Computed values

According to DD-r²SCANH with spin-orbit coupling, cubic BaThO₃ has an excess of the smallest direct bandgap over the fundamental bandgap at the DD-r2SCANH level of 0.00 eV.